Within HISS, a neutral N-on-As antisite in B3NPAs (Cm) (24-atom cell) is found to have an average DOS within approximately ±0.4 eV of the Fermi level of 0.006 states/eV per atom.